First-principles data

crystal  symmetry  system  theory  remark  result
clean Cu(111)  -  RuO4 adsorbed on a full inhibitor layer of 1,2,4-triazole (bound by triazole → C2H2N3* + ½ H2; 5.4 per nm²), less one molecule per cell,, 1.48 nm² supercell, gas pressure 10 Pa  transition-state theory on optB88-vdW//r2SCAN+rVV10  not checked against measurements; the inhibitors move aside, over an unknown barrier; with estimated vibrations  log10 of the equilibrium fractional coverage by the intact molecule at 250 °C, ignoring reactions 0.0
α-cristobalite SiO2(101) with 4.9 single silanols per nm²  -  O atom (in a molecule with no bond to the surface; bonded to C; accepting 2 H bonds from O) of intact adsorbed acetone, coverage 0.61 per nm²  r2SCAN on r2SCAN+rVV10 geometries  -  atoms-in-molecules (AIM) charge on O in the ground state -1.20 e; final-state partial charge on O from Bader analysis, including the charge of the core hole -0.69 e; number of electrons gained by the adsorbate on core-hole formation from Bader analysis, which overestimates the charge transfer 0.10
amorphous In-Ga-Zn oxide (In:Ga:Zn = 1:3:6)  -  Zn atom (bonded to 4 O; 3.60 Å from the defect) at interstitial H (charge -1; as H on metal; nearest metals Zn at 1.6 Å, Zn at 1.6 Å, In at 2.7 Å, Zn at 3.1 Å and Zn at 3.2 Å)  HSE06 on r2SCAN geometries  such values missed their lab check; a learned potential made the glass; usually not the lowest form at this charge; includes a lasting rearrangement of the glass  C_Q(⁶⁷Zn) -18.2 MHz
a-In-Ga-O (cation ratio In:Ga = 1:1)  -  O atom (neighbours In at 2.00 Å (which has 4 O), In at 2.04 Å (5 O)), melt-quench model no. 4, without defects, 1 eV smearing, energy calibration from the experimental ZnO peak position  r2SCAN with a full core hole  not checked against measurements; a learned potential made the glass  oxygen K-edge photoabsorption cross section at peak 1 of 5 0.76 Mb; σ<sub>abs</sub> at O K-edge peak 2 of 5 0.65 Mb; O K-edge XAS peak height (absolute cross section, 3rd of 5 peaks) 0.64 Mb; O K-edge NEXAFS peak height (absolute cross section, 4th of 5 peaks) 0.47 Mb; O K-edge NEXAFS peak height (absolute cross section, 5th of 5 peaks) 0.52 Mb
surface reaction SiBrI(a) → SiI(a) + Br(a) on the Si termination of hexagonal MoSi<sub>2</sub>(10-11)  -  -  harmonic transition-state theory on optB88-vdW//rev-vdW-DF2  the same calculation in rev-vdW-DF2 missed its lab check on barriers; the surface itself rearranges  log10 k<sub>fwd</sub> (s⁻¹) at 200 °C 9.3; log10 k<sub>fwd</sub> (s⁻¹) at 300 °C 9.8; log10 k<sub>fwd</sub> (s⁻¹) at 400 °C 10.2; log₁₀(k_−1/s⁻¹), reverse step, per site with θ = 1 for each reacting adsorbate, T = 300 °C 6.4
beta-Ga2O3  C2/m  vacancy of O, charge +1, spin 1/2, on the O site with 3 Ga at a mean 1.91 Å, about Cs symmetry, nucleus: Ga with 3 O at 1.84 to 1.87 Å, with the most spin  PBEsol on HSE06 geometries  this charge is never the stable one  ⁶⁹Ga nuclear quadrupole coupling eQV_zz/h 31.1 MHz; spin density integrated over the atom's Voronoi cell 0.358 electrons
conversion of H<sub>2</sub>O + Ta(O)(OH)<sub>2</sub>(NHTa(O)(OH)<sub>2</sub>) to Ta(O)(OH)<sub>2</sub>(NH<sub>2</sub>) + Ta(O)(OH)<sub>3</sub> in water  -  1 M undissociated species in pure water, implicit solvent only  ωB97M-V/SMD//B3LYP-D4  checked against only a few measurements  Gibbs free energy of reaction at 25 °C -43.1 kJ/mol; electronic reaction energy -33.3 kJ/mol
Rh  Fm-3m  free-standing 0.64 nm diameter [100] nanowire, 9 atoms per repeat, 300 K, current along the wire  DFT-r2SCAN  not checked against measurements; magnetic here, unlike the bulk, perhaps spuriously; functionals differ widely on its moments  ballistic conductance 6.73 G₀; ballistic conductance per unit area 1.60 ×10¹⁵ S/m²; Sharvin conductance per unit area relative to the bulk value 0.674; fraction of bulk conductivity at the same constant scattering time 0.383; G↑/(G↑ + G↓) in the ballistic limit (↑ = majority spin) 49 %
gas-phase reaction [Sc(NCO)3]2 → 2 Sc(NCO)3  -  -  CCSD(T)//PBE0-D3(BJ)  not checked against measurements  298 K dissociation enthalpy 242.9 kJ/mol
a-InGaZnO (In:Ga:Zn = 1:3:2)  -  O atom (neighbours Ga at 1.85 Å (which has 4 O), Zn at 1.92 Å (4 O), Zn at 1.93 Å (4 O)), melt-quench model no. 2, without defects, 1 eV smearing, energy calibration from the experimental ZnO peak position  LAK with a full core hole on r2SCAN geometries  not checked against measurements; a learned potential made the glass  oxygen K-edge photoabsorption cross section at peak 1 of 3 1.08 Mb; σ<sub>abs</sub> at O K-edge peak 2 of 3 0.49 Mb; O K-edge XAS peak height (absolute cross section, 3rd of 3 peaks) 0.59 Mb
elemental gallium (Ga)  No. 63  single-crystalline, specularity parameter p = 0, average over crystal orientations  r2SCAN + a Boltzmann size-effect model  not checked against measurements; the lattice has imaginary phonons at 295 K in one or more functionals  line resistivity at 295 K (5 nm CD, aspect ratio 1) 25.5 μΩ cm; line resistivity at 295 K (10 nm CD, aspect ratio 1) 17.6 μΩ cm; line resistivity at 295 K (20 nm CD, aspect ratio 1) 13.6 μΩ cm; line resistivity at 295 K (50 nm CD, aspect ratio 1) 11.4 μΩ cm
3-layer stack of InSe in AbbA BaaB AbbA stacking  -  stacking notation starts at the bottom, capitals mark anions  rev-vdW-DF2  not checked against measurements  mean on-site electrostatic potential of layer 2 with respect to that of layer 1 (layers labeled from the bottom) 16.6 mV; mean on-site electrostatic potential of layer 3 with respect to that of layer 2 (layers labeled from the bottom) -16.6 mV
dissociative electron capture by GeF<sub>2</sub>(NH<sub>2</sub>) in the gas phase giving GeF<sub>2</sub> + NH<sub>2</sub>⁻  -  -  ωB97M-V//ωB97X-D3(BJ)  not checked against measurements  thermochemical reaction threshold ΔE(0 K) 0.61 eV
metathesis reaction AlH(CH<sub>3</sub>)<sub>2</sub> + Zn(C<sub>2</sub>H<sub>5</sub>)<sub>2</sub> → Al(C<sub>2</sub>H<sub>5</sub>)(CH<sub>3</sub>)<sub>2</sub> + ZnH(C<sub>2</sub>H<sub>5</sub>) in the gas phase  -  -  PW6B95-D3(BJ)//ωB97X-D3(BJ)  not checked against measurements  reaction enthalpy ΔH<sub>r</sub> (298 K) -18.4 kJ/mol
h-BN  P63/mmc  Nb on B's site  DFT-HSE06  -  highest stable defect charge state 2 e; lowest stable charge state -2 e
anatase (titanium(IV) oxide)  -  substitutional Mn impurity at the Ti site (MnTi)  DFT-HSE06  -  d<sub>NN</sub>(Mn–O) at q = 0 1.89 Å; distance of the Mn atom from the lattice site, charge 0 0.00 Å; d<sub>NN</sub>(Mn–O) at q = -1 1.91 Å; distance of the Mn atom from the lattice site, charge -1 0.00 Å
Hf1 Os2  No. 194  r2SCAN-relaxed structure  HSE06 + Boltzmann transport with a constant mean free path  not checked against measurements  orbital contribution to the transverse MR ratio (3-axis avg., B·λ = 100 T·nm) 2.5 %; orbital contribution to the transverse MR ratio (3-axis avg., B·λ = 1000 T·nm) 68 %; orbital contribution to the longitudinal magnetoresistance at Bλ = 100 T nm, averaged over x, y and z 1.2 %; orbital contribution to the longitudinal magnetoresistance at Bλ = 1000 T nm, averaged over x, y and z 24 %
wurtzite GaN co-doped with Zn (8.33% of cation sites) and Sn (8.33% of cation sites)  -  unstressed, disorder represented by a single Ga<sub>40</sub>Zn<sub>4</sub>Sn<sub>4</sub>N<sub>48</sub> quasirandom cell  DFT-r2SCAN  not checked against measurements  static dielectric constant in the c-plane, strain-clamped 10.25; static dielectric tensor component ε<sub>33</sub> at fixed strain 11.62
Ge1 Ir1 Ti1  No. 62  relaxed using the r2SCAN functional, b the shortest axis and c the longest  r2SCAN+SOC  -  specific Sharvin conductance, (111) plane 0.394 ×10¹⁵ S/m²
a vacancy on an outer site of N in free-standing monolayer WSi2N4  -  -  rev-vdW-DF2  not checked against measurements  uncharged-defect formation energy (μ from N<sub>2</sub> gas) 5.28 eV
InP  F-43m  in shear on (111) along [11-2], other stresses relaxed  DFT-r2SCAN  -  d(In–P) of the most stretched bond at shear strain γ = 17.5% 2.577 Å; d(In–P) of the most stretched bond at shear strain γ = 21% 2.585 Å; d(In–P) of the most stretched bond at shear strain γ = 24.5% 2.593 Å; d(In–P) of the most stretched bond at shear strain γ = 28% 2.602 Å; d(In–P) of the most stretched bond at shear strain γ = 31.5% 2.612 Å; d(In–P) of the most stretched bond at shear strain γ = 35% 2.622 Å
zinc blende aluminium arsenide  -  substitutional vanadium impurity at the Al site, neutral charge state, spin moment 2 μ<sub>B</sub>, defect density 1×10²⁰ cm⁻³  PBEsol (partly with r2SCAN force constants) + T-matrix and Boltzmann transport  the same calculation in r2SCAN missed its lab check; leaves out scattering by the defect's spin or reorientation  lattice thermal conductivity at 300 K with a boundary scattering length of 20 nm 6.88 W/m·K; lattice thermal conductivity at 300 K with a boundary scattering length of 100 nm 15.2 W/m·K; lattice thermal conductivity at 300 K with a boundary scattering length of 1000 nm 29.8 W/m·K
peroxide O-O dimer (self-trapped holes, defect charge +2) in amorphous In-Zn-O (1:5 In:Zn)  -  -  HSE06 (relaxed in HSE06)  a learned potential made the glass; not checked against measurements, and a related check on crystals missed  standard deviation over sites at the top of the valence band of the effective correlation energy U 0.18 eV
Mo3Se4  R-3  r2SCAN structure  DFT-r2SCAN  -  a-axis ρ₀λ figure of merit in the constant-mean-free-path approximation 64.9 ×10⁻¹⁶ Ω m²; ρλ along the c axis at constant λ 100 ×10⁻¹⁶ Ω m²; ρλ product (constant mean free path, from the direction-averaged conductivity) 73.6 ×10⁻¹⁶ Ω m²